Computed values

| Crystal | Space group | Case | Method | Result |
|---|---|---|---|---|
| Ag1 Pt3 Ru4 | #10 | in the unit cell of Pt₃AgCu₄ | PBEsol | average DOS within approximately ±0.2 eV of the Fermi level 1.062 states/eV per atom |
| hcp aluminium | #194 | uniaxially strained by -0.8% along [0001] | r2SCAN+D3(BJ) | average DOS within approximately ±0.2 eV of the Fermi level 0.384 states/eV per atom; Fermi-surface average of v_F 14.91 10⁵ m/s |
| Co1 Ge1 Mg1 | #129 | in the unit cell of CoGaGe | vdW-DF2 | average DOS within approximately ±0.2 eV of the Fermi level 0.614 states/eV per atom; spin polarisation near the Fermi level 19.38 %; largest single-site spin moment (m_max) 0.279 μ_B |
| Ir7 Ni3 | #12 | ε_biax = +0.75% in the (001) plane | r²SCAN | average DOS within approximately ±0.2 eV of the Fermi level 1.034 states/eV per atom; spin polarisation near the Fermi level -9.88 %; largest single-site spin moment (m_max) 0.773 μ_B |
| BaIn4Sb2 | C2/m | - | r²SCAN | average DOS within approximately ±0.2 eV of the Fermi level 0.260 states/eV per atom |
| K2 O6 Ta1 Zr1 | #225 | ε_biax = +0.75% in the (001) plane | LDA | average DOS within approximately ±0.2 eV of the Fermi level 0.506 states/eV per atom; strain energy 2.053 meV atom⁻¹; average in-plane normal stress (+ tensile, − compressive) 3.203 GPa |
| Co1 Hf1 Si2 Zr1 | #119 | - | r²SCAN | average DOS within approximately ±0.2 eV of the Fermi level 0.528 states/eV per atom; spin polarisation near the Fermi level 32.36 %; G_H 47.35 GPa; VRH Young's modulus 127.9 GPa; elastic constant C11 192.4 GPa; elastic constant C12 122.0 GPa |
| rock-salt TaC | Fm-3m | - | MS-B86bl | average DOS within approximately ±0.2 eV of the Fermi level 0.299 states/eV per atom; Fermi-surface average of v_F 10.01 10⁵ m/s |
| elemental iron | #225 | - | AM05 | average DOS within approximately ±0.2 eV of the Fermi level 1.622 states/eV per atom; Fermi-surface average of v_F 3.762 10⁵ m/s; spin polarisation near the Fermi level -7.14 % |
| Fe4 Pd1 Pt1 | #216 | uniaxially strained by +2% along [001] | LDA | average DOS within approximately ±0.2 eV of the Fermi level 0.797 states/eV per atom; spin polarisation near the Fermi level -4.52 %; largest single-site spin moment (m_max) 2.179 μ_B; strain energy 3.218 meV atom⁻¹; uniaxial stress (tension positive) 4.567 GPa |
| Mo2Rh3 | I4/mmm | on the lattice of Hf2Rh3 | PBEsol | average DOS within approximately ±0.2 eV of the Fermi level 1.546 states/eV per atom |
| Ca1 Co4 O4 Sr1 | #97 | - | PBEsol | average DOS within approximately ±0.2 eV of the Fermi level 0.323 states/eV per atom; spin polarisation near the Fermi level -59.12 %; largest single-site spin moment (m_max) 0.873 μ_B |